Simulation summary

optB88-vdW gives a neutral As vacancy (site 3 of 4) in In3Ga3As4Sb2 [Pm] (24-atom cell, from the pure elements) (remark: doubtful: it includes the strain energy of another functional's geometry) a formation energy of 1.52 eV.

r²SCAN+SOC predicts that tetragonal Sr2MgPd4Sb3 [No. 115] has a density of states within about 0.4 eV of the Fermi level of 0.409 states/eV per atom.